## Y-substituted polar orthorhombic ZrO2 with Y on 12.5% of cation sites and 3.12% of the O sites vacant to compensate it, polar-phase (001) in-plane lattice, ε_∥ = -2%, this phase in its lowest-energy epitaxial orientation, single quasirandom Zr28Y4O62 supercell
r²SCAN+rVV10 results
volume per cation: 34.43 Å^3
σ_∥ (mean in-plane stress, tensile positive): -2.7 GPa